First-principles data

RuRhAgTi [F-43m] by r2SCAN → calculated band gap 0.00 eV
AlScIn2N4 [R3m] by HSE06 → calculated band gap 2.80 eV